DFT results

formula & space group & method & elastic stiffness c44 [GPa] & direction-averaged Drude plasma frequency [eV] & bulk resistivity × MFP, directional mean [10⁻¹⁶ Ω m²] & Poisson's ratio (Voigt–Reuss–Hill average) & v_L (polycrystal) [km s⁻¹] & S-wave velocity of the polycrystalline material [km s⁻¹] \\
\hline
SnAuAg & #216 & DFT-PBEsol & 9.65 & 7.484 & 9.929 & 0.463 & 3.032 & 0.794 \\